First-principles data

Within rev-vdW-DF2, CH3CH(CH3)O elimination from surface-bound Ti(CH3CH(CH3)O)3, giving adsorbed Ti(CH3CH(CH3)O)2 and adsorbed CH3CH(CH3)O, on Si/Ti-terminated Ti5Si3(0001) (remark: this method puts whole depositions too far uphill; the program warned about an electronic state) is found to have a ΔEr (each adsorbed species calculated separately) of -0.69 eV.

Within r2SCAN on r2SCAN+rVV10 geometries, the reaction Si-OH + CH3OH → Si-OCH3 + H2O of one molecule with one Si-OH bond in amorphous SiO2 (OH/Si = 1/6, modeled as Si36O75H6) (lowest found in a search over such bonds) (remark: the same calculation in r2SCAN+rVV10 missed its lab check on reaction energies; the glass is a bond-switching model) is found to have a final-state energy relative to the free reactant molecule and pristine glass (by-product in the gas phase, negative if exoergic) of 0.00 eV.

Within rev-vdW-DF2, the reaction Zr(CH3)Cl3* + H* → ZrCl3* + CH4* on Al-terminated D023-ZrAl3(110) (remark: this method puts whole depositions too far uphill) is found to have a ΔEr (each adsorbed species calculated separately) of 0.36 eV.

SiH4* + Cl* → SiH3* + HCl* on Ir(111) predosed to 7.8 Cl per nm² (1.03 nm² cell) was studied in RPBE//rev-vdW-DF2 (remark: not checked against measurements; a pose with a barely broken bond is lower; an adsorbed state may be short-lived; only a state on top of the layer, and a chemisorbed one may have been missed; it may split as it lands; a bond is so stretched that an adsorbate may be little more than its pieces; the layer rearranges into a higher form than its reference, and a lower one may exist; the search may have missed a lower arrangement of the layer), where its ΔEr (each adsorbed species calculated separately) equals -1.13 eV.